DFT results

crystal; case; functional; lattice constant a [Å]; lattice constant c [Å]; mean distance from the doped site to its 9 nearest neighbours [Å]; change in volume per atom [%]
layered antiperovskite Na₄OI₂; Se dopant on an I site, 1 of 10 replaced; r²SCAN; 4.633; 15.75; 3.089; -1.553